Simulation summary

| formula | space group | case | theory | result | lab value |
|---|---|---|---|---|---|
| B<sub>2</sub>O<sub>10</sub>Pb<sub>4</sub>S | P2<sub>1</sub>/c, monoclinic | geometry optimized with r2SCAN | PBE0 | computed E<sub>g</sub> 4.92 eV | band gap = 4.03 eV (monoclinic) |
| PrPt | Pnma, orthorhombic | - | PBE | mean atomic volume 24.9 Å3/atom | - |